First-principles data

At the DFT-r2SCAN level, orthorhombic ZnBe$_{2}$S$_{3}$ in Cmc2$_{1}$, #36 (temperature: 300) shows a lattice thermal conductivity in its best direction at 300 K by the Boltzmann equation in r2SCAN of 26.89 W/(m K), a mean lattice thermal conductivity with one isotope of each element at 300 K by the Boltzmann equation in r2SCAN of 24.70 W/(m K), a share of the heat-carrying phonons' scattering that is by four-phonon collisions at 300 K by the Boltzmann equation in r2SCAN of 4.7 %, a free path beyond which half of the heat is carried at 300 K by the Boltzmann equation in r2SCAN of 444.8 nm, a lattice thermal conductivity along a at 300 K by the Boltzmann equation in r2SCAN of 21.68 W/(m K) and a lattice thermal conductivity along b at 300 K by the Boltzmann equation in r2SCAN of 23.15 W/(m K).